{"formula": "Si4O5N2/Si(001)", "case": "Si dangling bond (backed by three Si, a model of the Pb1 centre) with added NH2 near the interface, located in Si, interface 2 at a distance of 1.1 Å", "xc": "DFT-r2SCAN", "remark": "one site in one model; the site was built around H, so may be tight; a lower structure may be missing; not checked against measurements", "binding energy (positive if bound) relative to a free NH2 radical (charge 0 before and after) [eV]": 2.95, "binding energy (positive if bound) relative to a free NH2 radical (Fermi level at the VBM of Si) [eV]": 2.95, "binding energy (positive if bound) relative to a free NH2 radical (Fermi level at mid-gap of Si) [eV]": 2.95, "binding energy (positive if bound) relative to a free NH2 radical (Fermi level at the CBM of Si) [eV]": 2.95}